First-principles data

4H-CSi (No. 186), gold interstitial
functional: G0W0 from r²SCAN + r²SCAN relaxation energies
remark: a lower state may be missing; spin-orbit coupling matters here, and is left out; less sure for a partly filled d or f shell; a charge may not be stable; the host's gap may be too narrow; not converged with the cell's size; not checked against measurements
(0/-) acceptor level above the valence band: 2.36 eV

GaAl7N8 (Cm), Si on N's site, an ordered alloy, on the 2a site with 3 Al + 1 Ga neighbours at a mean 1.91 Å
functional: DFT-HSE06
remark: the host's gap may be too narrow; not checked against measurements
(2+/+) double donor level above the valence band: 1.41 eV
(2+/+) double donor level below the conduction band: 3.82 eV
(+/0) donor level above the valence band: 1.95 eV
(+/0) donor level below the conduction band: 3.28 eV
(0/-) acceptor level above the valence band: 2.75 eV
(0/-) acceptor level below the conduction band: 2.48 eV

Zr_Mo-V_Te defect pair in a free-standing 2H-MoTe2 monolayer
functional: r²SCAN+rVV10 + spin-orbit coupling
remark: its spin or shape changed in this method; such values missed their lab check
(+/0) donor level above the valence band: -0.13 eV
(+/0) donor level below the conduction band: 1.17 eV
vacuum-referenced (+1/0) charge transition level: -5.08 eV
(0/-) acceptor level above the valence band: 0.30 eV
(0/-) acceptor level below the conduction band: 0.74 eV
vacuum-referenced (0/-1) charge transition level: -4.65 eV

Al7InN8 (No. 8), tungsten-for-indium substitution, alloy with an ordered atomic arrangement
functional: G0W0 from r²SCAN + r²SCAN relaxation energies
remark: spin-orbit coupling matters here, and is left out; less sure for a partly filled d or f shell; an unsure finite-size correction; the host's gap may be too narrow; not converged with the cell's size; not checked against measurements
(3+/2+) triple donor level above the valence band: 1.87 eV